Computed values

We ran TASK on r2SCAN geometries on Pmc21 MgZnO2 doped with 1.3×10^21 cm^-3 W on Zn sites (6.25% substitution) (ordered alloy, periodic array of neutral dopants, at the undoped r2SCAN lattice, site symmetry 1, no spin-orbit coupling) (remark: not checked against measurements; another form is close in energy, and other methods may prefer it) and found that its mean energy of the lowest minority-spin W d level in the conduction band (above the valence band edge) is 5.06 eV, its bottom of the lowest minority-spin W d level in the conduction band (above the valence band edge) is 4.60 eV, its top of the lowest minority-spin W d level in the conduction band (above the valence band edge) is 5.52 eV, its filling of the lowest minority-spin W d level in the conduction band is 0.0 % and its share on W of the lowest minority-spin W d level in the conduction band is 67 %.